Calculations on W2NiPt (space group Pmmm, #47) with MACE-MPA-0 (machine-learned potential) yield an incompressibility of 305 GPa.
With r2SCAN meta-GGA, we obtain for TaNiGe (space group Imm2, #44) an E_form of -0.38 eV atom⁻¹.